Formula; Space group; Case; Theory; Remark; Result
the gas-phase ion-pair formation e⁻ + SbH2(NMe2) → SbH2⁻ + NMe2⁺ + e⁻; -; -; r2SCAN-D4//ωB97X-D3(BJ); "not checked against measurements; a ground state's spin is unsure; the ion is taken intact, though it has a lower isomer"; thermochemical threshold E_th(0 K) 9.13 eV
Ir; Fm-3m; N trapped at a vacancy, N next to 3 Ir, including the vacancy's formation, N taken from N2 gas; PBEsol on rescaled r2SCAN geometries; not checked against measurements; "dissolution energy neglecting zero-point vibrations 3.68 eV; solution energy including r2SCAN zero-point energy 3.70 eV"
ZnO; P63mc; Fe on Zn's site at the inversion domain boundary of the type IDB* on (10-10), charge +1; r2SCAN; -; "m_Fe at the fault-plane nearest site 4.02 Bohr magnetons; magnetic moment of Fe far from the fault 4.02 Bohr magnetons"
amorphous SiO₂ with a surface OH density of 4.1 nm⁻²; -; "etch step (*O)2SiF2 + HCl(g) + NH3(g) → (*O)SiClF2 + *OH + NH3(g) (HCl breaking the Si-O back bond, with NH3 as the proton's relay; once the site has reacted with 1 HF), Si site with initial bond lengths Si-F 1.57, 1.58 Å and Si-O 1.60, 1.61 Å, breaking the 1.61 Å bond, 1.45 nm² cell"; r2SCAN+rVV10; "one patch of a glass that a learned potential made; one site of one small amorphous model; the saddle covers only a later part of the step; the surface is metastable, as it has a lower form"; "Si-Cl distance at the transition state (a bond that the reaction forms) 2.07 Å; N-H distance at the transition state (a bond that the reaction forms) 1.02 Å; O-H distance at the transition state (a bond that the reaction forms) 1.05 Å; scissile Cl–H bond length in the transition structure 6.89 Å; scissile N–H bond length in the transition structure 1.56 Å; scissile Si–O bond length in the transition structure 2.43 Å"
Si-I; -; tin–vacancy pair, μ_tot(q = -1) = 1 μB, μ_tot(q = -2) = 0 μB; HISS; "it has rearranged away from the named sites; this method missed its lab check"; "E(-/2-) - E_VBM 1.14 eV; E_CBM - E(-/2-) 0.27 eV"
hexagonal wurtzite GaN(0001) slab between the Si-terminated (111) surfaces of two NiSi₂ electrodes shorted together; -; 8 cation planes thick, fluorite-type NiSi2 strained to fit the film, abrupt single-domain model, planes counted from the interface that the polarization points away from; r2SCAN+rVV10; not checked against measurements; "polar cation–anion off-centring along the film normal in cation layer 7 0.65 Å; polar cation–anion off-centring along the film normal in cation layer 8 0.69 Å"
Σ57 (774)[1-10] symmetric tilt grain boundary in bcc Mo; -; -; PBEsol + Landauer transport; the same calculation in r2SCAN missed its lab check; "Sharvin-corrected specific resistance 0.873 fΩ m²; mean electron reflectance 52.0 %; area-normalised Landauer conductance, G/A 0.5961 ×10¹⁵ S/m²"
amorphous MoO3 with 4.1 OH per nm² (a model of molybdenum's native oxide); -; "tetrakis(dimethylamido)hafnium adsorbed on a full inhibitor layer of (dimethylamino)trimethylsilane (bound by SiMe3(NMe2) + H* → SiC3H9* + C2H7N; 2.7 per nm²), less one molecule per cell,, 1.46 nm² cell, gas at 10 Pa"; transition-state theory on r2SCAN+rVV10; "not checked against measurements; one patch of a glass that a learned potential made; with estimated vibrations"; log₁₀ of the equilibrium fractional surface coverage of the undissociated molecule at 250 °C, reactions excluded -2.1
free pair of neutral tungsten and lead atoms; -; lowest state found, E(AB) − E(A) − E(B); scalar-relativistic CCSD(T); "not checked against measurements; lacks spin-orbit coupling, which matters here; less sure, as one determinant describes the pair poorly"; two-body interaction energy at 2 Å separation 3.306 eV
Ti(CH₃)₂ adsorbed on the silicon-terminated (021) face of the C49 polymorph of TiSi₂ (a axis shortest, b axis longest); -; -; rev-vdW-DF2; a bond is so stretched that an adsorbate may be little more than its pieces; "net QTAIM charge on the adsorbate -0.20 e; work function shift on adsorption at 1 adsorbate per 1.36 nm² -0.78 eV; highest harmonic wavenumber of the adsorbate 3027 cm^-1"
a-Si₃N₄ slab terminated by NH₂ (4.3 nm⁻²) and NH (4.3 nm⁻²); -; inhibitor layer of methanethiol (bound by MeSH + NH2* → CH3S* + NH3), surface cell area 1.16 nm²; optB88-vdW//r2SCAN+rVV10; "r2SCAN+rVV10 missed its lab check on layers' densities and losses; one patch of a glass that a learned potential made; the slab has a lower form; this layer may not form"; "incremental reaction energy per molecule from 0 to 0.9 molecules per nm² -0.26 eV; incremental reaction energy per molecule from 0.9 to 1.7 molecules per nm² -0.22 eV; incremental reaction energy per molecule from 1.7 to 2.6 molecules per nm² -0.13 eV; incremental reaction energy per molecule from 2.6 to 3.4 molecules per nm² -0.03 eV; incremental reaction energy per molecule from 3.4 to 4.3 molecules per nm² 0.44 eV"
free-standing HfO₂ slab (parent phase: polar orthorhombic Pca21, orientation: (001), cation layers: 8); -; polar axis along c, bare slab, optimized in-plane lattice constants, areas and face labels from the as-cut cell and its polarization; r2SCAN+rVV10; "not checked against measurements; the film left that phase as it relaxed, and what it became depends on the search"; "eff. coordination no., cation layer 1 from the positive-polarization side 4.9; eff. coordination no., cation layer 2 from the positive-polarization side 6.3; eff. coordination no., cation layer 3 from the positive-polarization side 6.5; eff. coordination no., cation layer 4 from the positive-polarization side 6.6; eff. coordination no., cation layer 5 from the positive-polarization side 6.6; eff. coordination no., cation layer 6 from the positive-polarization side 6.5"
adsorbate-free Ru(0001); -; "C atom (bonded to 3 H and N, and to Ru of the surface; one of 2 alike) of intact adsorbed Ta(NMe2)5, coverage 0.99 × 10¹⁴ cm⁻²"; r2SCAN on r2SCAN+rVV10 geometries; at best metastable, as a reacted form is lower; "ground-state Bader charge of C 0.29 e; Bader charge of C with the core hole (hole charge included) -0.79 e; increase in the adsorbate's Bader electron population with the core hole (an overestimate of the charge transfer) 0.62; highest minus lowest initial-state C 1s core-level shift (CLS) among like atoms 0.20 eV"
neutral Si–Ge bond hydrolysis in SiH₂(OH)–Ge(GeH₃)₃ (SiGe cluster model) in water; -; direct pathway with no adduct intermediate, in pure water, 3 extra water molecules treated explicitly; r2SCAN-D4/SMD//B3LYP-D4; "this method missed its lab check; the change with temperature is unreliable; ωB97M-V's barriers for Ge and SiGe are far above those from measured etch rates"; "log10 of the Eyring rate constant per bond (s⁻¹) in pure water at 80 °C 2.9; log10 of the Eyring rate constant per bond (s⁻¹) in pure water at 160 °C 3.2"
bare RuAl (110) substrate; -; "O atom (in C10H9Co2O4; bonded to C, and to Ru of the surface) of reacted dicobalt hexacarbonyl tert-butylacetylene (split into C10H9Co2O4 (on Al and Ru), 2 × CO (on Ru) and H (on Ru)), coverage 1.00 × 10¹⁴ cm⁻²"; r2SCAN ΔSCF on r2SCAN+rVV10 geometries; "its lab check passed, but had no case like this; other products may be lower"; O 1s XPS peak position on a Fermi-referenced binding-energy scale calibrated with one measured line 530.91 eV
rock-salt MgO; -; chlorine substituting for oxygen; HSE06 + a hydrogenic model with r2SCAN's band mass; "the host's gap may be too narrow; this method missed its lab check"; "E(+/0) - E_VBM 6.49 eV; donor ionization energy (+/0) 0.05 eV"
CH₃N(CH₂)CHCHN(CH₃)CH₃* → CH₃N(CH₂)CHCHN(CH₂)CH₃* + H* step on the Ni-terminated δ-Ni₂Si(100) slab (axes b < a < c); -; -; rev-vdW-DF2; not checked against measurements; energy change of the surface reaction, each species adsorbed on its own 0.05 eV
free pair of neutral manganese and palladium atoms; -; lowest state found, classical two-body scattering using the repulsive portion of V(R), COM collision energy; scalar-relativistic LDA; not checked against measurements; "momentum-transfer cross section at 100 eV 3.78 Å²; momentum-transfer cross section at 300 eV 2.42 Å²; momentum-transfer cross section at 1000 eV 1.37 Å²; momentum-transfer cross section at 3000 eV 0.733 Å²"
non-crystalline In–Ga–Zn oxide with [In]:[Ga]:[Zn] = 1:3:6; -; "In atom (bonded to 5 O; 3.96 Å from the defect) at an O vacancy holding one H (charge -1; as H on metal; the missing O was bonded to 1 Ga and 2 Zn; nearest metals Ga at 1.5 Å, Zn at 1.7 Å, Zn at 1.8 Å, Zn at 2.7 Å and Ga at 3.3 Å)"; HSE06 on r2SCAN geometries; "such values missed their lab check, which had only other elements; a learned potential made the glass; metals trap two of the electrons, and in HSE06 such forms are almost never as stable as charge +1"; ¹¹⁵In quadrupole coupling C_Q (eQV_zz/h) 205 MHz
Ru adatom on pseudomorphic 2 ML Cu/Co(0001); -; -; transition-state theory on RPBE; "not checked against measurements; the added element's arrangement is assumed; only a scale, as the barrier is under 3 kT"; "Γ_hop per path in the easiest direction at 25 °C 2.5e+11 s⁻¹; Γ_hop per path in the easiest direction at 100 °C 3.8e+11 s⁻¹; Γ_hop per path in the easiest direction at 250 °C 5.9e+11 s⁻¹; Γ_hop per path in the easiest direction at 400 °C 7.6e+11 s⁻¹"
non-crystalline In–Ga–Zn oxide with [In]:[Ga]:[Zn] = 3:1:2; -; "Zn atom (bonded to 4 O; 3.82 Å from the defect) at an O vacancy holding one H (charge +1; as H on metal; the missing O was bonded to 2 In and 2 Zn; nearest metals Zn at 1.8 Å, In at 2.1 Å, In at 2.5 Å, Zn at 2.6 Å and In at 3.1 Å)"; r2SCAN; "such values missed their lab check; a learned potential made the glass"; "QCC C_Q for Zn-67 19.6 MHz; asymmetry parameter of the nuclear quadrupole interaction 0.68"
free-standing ZrO₂ slab (parent phase: polar orthorhombic Pca21, orientation: (001), cation layers: 3); -; P along c, 1 F⁻ adsorbed on the P+ surface and 1 F substituting for O on the P− surface per 27 Å²; one-shot HSE06 on r2SCAN+rVV10 orbitals and geometries; "not checked against measurements; the k-mesh can miss a band edge"; "EA (bulk band edge, positive polar face) 1.88 eV; χ (bulk CBM, P⁻ surface) 3.25 eV"
zinc-blende BP; F-43m; interstitial As, charge -1, no free-carrier scattering, 1e20 defects/cm³, 300 K, relaxation-time approximation; PBEsol (partly with r2SCAN force constants) + T-matrix and Boltzmann transport; "the same calculation in r2SCAN missed its lab check on dopants that give free carriers; from a small supercell, whose images affect the defect strongly"; "50% accumulation frequency of the lattice thermal conductivity 2.6 THz; phonon mean free path (MFP) at which cumulative κ reaches 50% of the total 640 nm"
clean bixbyite Y₂O₃(111); -; reaction Y* + 3 HCOOH(g) → Y vacancy holding 3 H + Y(HCOO)3(g) at a top Y atom (originally bonded to 5 O), 1.94 nm² supercell; rev-vdW-DF2//r2SCAN+rVV10; r2SCAN+rVV10 missed its lab check on which materials etch; overall energy of reaction per atom etched -0.76 eV